DFT results

Pt3Pd2Cu [P-3m1] by EAM (force field) → Hill-averaged shear modulus GH 61.92 GPa, Young's modulus E in the Hill approximation 171.1 GPa, elastic modulus C11 362.7 GPa, elastic modulus C12 212.5 GPa, elastic modulus C13 181.2 GPa, elastic modulus C33 310.8 GPa